Within PBEsol, Ti substituting for Si at the coincidence interface of Si-terminated CoSi2(111) with Si-terminated 3C-SiC(111) (one solute atom per 1.10 nm², matched at 9:13 surface cells, rotated by 13.9°, SiC strained by 1.5% and 1.5%) (remark: not checked against measurements; an idealized interface, with no sites tried inside the SiC) is found to have an E_seg,min (from a substitutional site in bulk CoSi2, negative if bound) of -0.57 eV.